DFT results

orthorhombic Ta2SnVS8 [Pmm2, no. 25]; HSE06+D3(BJ); density of states within about 0.4 eV of the Fermi level 0.192 states/eV per atom; spin polarisation near the Fermi level -40.16 %; largest spin moment on one atom 1.555 μB
orthorhombic HfNi2Si2 [Fmmm, no. 69]; PBEsol; density of states within about 0.4 eV of the Fermi level 0.557 states/eV per atom